Simulation summary

r²SCAN molecular dynamics gives the recoil ejection of Mo from the surface of N/Mo(110) at a coverage of 3.6 atoms/nm² (kick along the outward normal to the Mo atom, which has 10 Mo-Mo and 1 Mo-N bonds to the surface and lies 1.08 Å below the highest atom, 0.84 nm² cell at 0 K, one trajectory after a recoil of 11.49 eV) a max. Mo restoring force of 3.76 eV/Å, an upward displacement of the Mo atom at maximum force of 0.50 Å, an emission angle with respect to the normal at the moment the molybdenum escapes the surface of 51 °, an E_kin,∥(Mo) on clearing the surface of 0.53 eV, an instantaneous kinetic energy of the substrate atoms as the Mo breaks clear of 1.74 eV and a maximum substrate atom displacement at the moment of Mo escape of 1.42 Å.